* clean Si(111) 2×2, adatom/rest-atom reconstructed, C atom (bonded to 2 H, C and S) of intact adsorbed EtSH, surface coverage 0.65 nm⁻²: r2SCAN on r2SCAN+rVV10 geometries (remark: the real surface's full reconstruction is left out; at best metastable, as a reacted form is lower) ground-state Bader charge of C -0.12 e
* 4H-carborundum, O_{i}–Al_{Si} complex, 4H polytype, charge +1, on the Si site with 4 C at 1.88 to 1.89 Å and the C site with 4 Si at 1.88 to 1.90 Å, atom: C with 1 O at 1.34 Å and 2 Si at 1.84 Å, 1.3 Å from the defect: DFT-r2SCAN ground-state Bader charge of C -0.58 e
* clean m-HfO2(001), C atom (bonded to 2 H, C and Al; one of 2 alike) of intact adsorbed AlEt3, surface coverage 0.95 nm⁻²: r2SCAN on r2SCAN+rVV10 geometries (remark: the surface is metastable, as it has a lower form; at best metastable, as a reacted form is lower) ground-state Bader charge of C -0.60 e, Bader charge of C with the core hole (hole charge included) -1.30 e, Bader electron gain ΔN of the adsorbate in response to core ionization (overestimates the transferred charge) 0.14, spread of initial-state C 1s binding-energy shifts over like sites (maximum minus minimum) 0.12 eV
* h-BN (P63/mmc), B on N's site next to C on N's site, at the measured lattice, charge +1, atom: C with 4 B at 1.47 to 1.71 Å, part of the defect: DFT-r2SCAN ground-state Bader charge of C -2.27 e
* hydroxylated (0001) surface of hexagonal La2O3 with 10.0 OH groups per nm², C atom (in C4H10Al; bonded to 2 H, C and Al; one of 2 alike) of the adsorbed product of the step O-H* + AlEt3 → O-AlEt2* + C2H6, surface coverage 0.83 nm⁻²: r2SCAN on r2SCAN+rVV10 geometries (remark: one of several forms of this termination; the surface is metastable, as it has a lower form; the product may have lower forms) ground-state Bader charge of C -0.62 e, spread of initial-state C 1s binding-energy shifts over like sites (maximum minus minimum) 0.17 eV
* uncovered (110) face of molybdenum, C atom (bonded to 2 H, N and C; C-N 1.47 Å, C-C 1.52 Å; one of 5 alike) of intact adsorbed Hf(NEt2)4, surface coverage 0.65 nm⁻²: r2SCAN on r2SCAN+rVV10 geometries ground-state Bader charge of C 0.28 e, Bader charge of C with the core hole (hole charge included) -0.77 e, Bader electron gain ΔN of the adsorbate in response to core ionization (overestimates the transferred charge) 0.59, spread of initial-state C 1s binding-energy shifts over like sites (maximum minus minimum) 0.43 eV
* CoSi2 (cobalt disilicide) (Fm-3m), brittle cleavage on a (111) plane containing an interstitial carbon layer, fluorite-type, 2.05 C/nm² (1 per 4 in-plane primitive cells), charge-neutral cell, cleaved between planes 1.53 Å apart, Si-terminated on both sides, C in the bulk before cleavage: DFT-r2SCAN QTAIM atomic charge q(C) -1.92 e, shortest C-Si interatomic distance 1.758 angstrom, expansion perpendicular to the sheet 0.14 angstrom
* hydroxylated monoclinic ZrO2(-111), with 4.5 bridging OH per nm², C atom (in C4H12N2Zr; bonded to 3 H and N; one of 4 alike) of the adsorbed product of the step O-H* + O-Zr(NMe2)3* → (O)2Zr(NMe2)2* + HNMe2 (earlier: Zr(NMe2)4 binds at O-H and loses NMe2 as HNMe2), coverage 0.75 per nm²: r2SCAN on r2SCAN+rVV10 geometries (remark: the product may have lower forms) ground-state Bader charge of C 0.34 e, Bader charge of C with the core hole (hole charge included) -0.75 e, Bader electron gain ΔN of the adsorbate in response to core ionization (overestimates the transferred charge) 0.16, spread of initial-state C 1s binding-energy shifts over like sites (maximum minus minimum) 0.31 eV